H3PO4-mediated hydrolytic rupture of the Si-H bond in Si(OSiH3)(SiH3)2-H (aq), a cluster model of the native oxide on Si, 3 extra explicit H2O, [etchant] = 1 M, associative pathway / r²SCAN-D4/SMD//B3LYP-D4 (remark: this method missed its lab check; in ωB97M-V/SMD it lies below a neighboring minimum, so is no barrier from that side) / G(TS2, 2 H transfers) − G(separated reactants) at 25 °C: 74.0 kJ mol⁻¹